Simulation summary

compound, space group, functional, remark, formation energy [eV per atom]
Sr₂MnO₄, I4/mmm, r²SCAN, not the ground state; doubtful: it includes the strain energy of another functional's geometry, -2.8
SrMgNb₂O₆, P4/mmm, LDA, -, -2.9
MgZn2Se3, P3m1, GGA-PBE, -, -0.9
Ba₂BiTaO₆, Pmm2, r²SCAN, -, -2.6
BiMn₂InO₆, R3, r²SCAN, doubtful: it includes the strain energy of another functional's geometry, -1.8
WMo₃S₃Se₅, Pm, vdW-DF, -, -0.8
NaLiTa₂O₆, R3, RPBE, doubtful: it includes the strain energy of another functional's geometry, -2.5
HfTaSi₄, F222, GGA-PBE, doubtful: it includes the strain energy of another functional's geometry, -0.5
TiFePtNi, Pmmm, r2SCAN+rVV10, doubtful: it includes the strain energy of another functional's geometry, -0.6
Sc2AuCdGe2, Pmm2, MACE-MPA-0 (machine-learned potential), -, -0.5
Zn₂SeTe, P3m1, LDA, -, -0.5
In4SeS3, Pm, LDA, -, -0.6
MoZrSe₄, P6̄m2, rev-vdW-DF2, -, -0.9
GeC₇, P4̄3m, PET-OMAD-S+D3(BJ) (machine-learned potential), -, 0.7
HfTa₂TiO₈, Cmm2, GGA-PBEsol, -, -3.0
IrCu₄Al₇, Pmmm, LDA, doubtful: it includes the strain energy of another functional's geometry, -0.2